formula  space group  system  method  remark  result
hexagonal BaAgSb  P6_3/mmc  nickel dopant on a silver site, 1 in 8  r²SCAN  doubtful: the moment doesn't fit the electron count, so bands are partly filled on this k-mesh  net spin moment of the cell 0.556 μB; largest spin moment on one atom 0.403 μB
cubic GaN  -  chromium dopant on a gallium site, 6.25% Cr  PBEsol+DMFT  -  largest lasting moment of a d shell in the paramagnet 2.834 μB; largest instantaneous moment of a d shell 3.019 μB